r²SCAN ΔSCF on r²SCAN+rVV10 geometries run on OSiMe3- and OH-terminated amorphous SiO2 (2.1 and 2.1 per nm², respectively), O atom (bonded to C and Si of the surface) of reacted atomic O (turned into CH3O (with CH3 from the slab, on Si)), adsorbate coverage of 0.69 per nm² (remark: its lab check passed, but had no case like this; one small patch, and a learned potential made the glass; the surface is metastable, as it has a lower form; other products may be lower) finished: core-level O 1s binding energy (from the vacuum level of the adsorbate-free surface, calibrated to one measured line) = 536.97 eV, core-level O 1s binding-energy shift (relative to the substrate's own line) = -0.62 eV, initial-state part of the O 1s shift (relative to the substrate's own line) = -0.84 eV, final-state (screening) part of the O 1s shift (relative to the substrate's own line) = 0.22 eV
HSE06 ΔSCF on r²SCAN+rVV10 geometries run on chlorinated (0001) surface of α-Al2O3 carrying 5.1 terminal (singly bonded) Cl and 5.1 bridging OH per nm², O atom (in C9H21O3Ti; bonded to C and Ti, and to Al of the surface; one of 2 alike) of the adsorbed product of the step O-H* + Ti(OiPr)4 → O-Ti(OiPr)3* + iPrOH, adsorbate coverage of 0.73 per nm² (remark: its lab check passed, but had no case like this; the product may have lower forms) finished: core-level O 1s binding energy (from the vacuum level of the adsorbate-free surface, calibrated to one measured line) = 538.79 eV, core-level O 1s binding-energy shift (relative to the substrate's own line) = 0.71 eV